First-principles data

Within harmonic transition-state theory on rev-vdW-DF2, the surface dissociation step SiH2SiH2(ad) → 2 SiH2(ad) on molybdenum(111) (remark: this method missed its lab check on barriers; the barrier may be too low, as DFT didn't follow the whole path; the saddle is mainly another motion than the bond's breaking) is found to have a log₁₀ of the forward rate constant kf (s⁻¹) at 200 °C of 6.9, a log₁₀ of the forward rate constant kf (s⁻¹) at 300 °C of 8.0, a log₁₀ of the forward rate constant kf (s⁻¹) at 400 °C of 8.8 and a log10 of the reverse rate constant in s⁻¹ at 300 °C, per site at unit coverages of -4.0.

Within harmonic transition-state theory on rev-vdW-DF2, the reaction Ru(dmbd)(CO)2* → Ru(CO)2* + dmbd* on Ru(10-15) (dmbd: 2,3-dimethylbutadiene) (remark: this method missed its lab check on barriers; a bond is so stretched that an adsorbate may be little more than its pieces) is found to have a log₁₀ of the forward rate constant kf (s⁻¹) at 200 °C of 7.6, a log₁₀ of the forward rate constant kf (s⁻¹) at 300 °C of 8.5 and a log₁₀ of the forward rate constant kf (s⁻¹) at 400 °C of 9.0.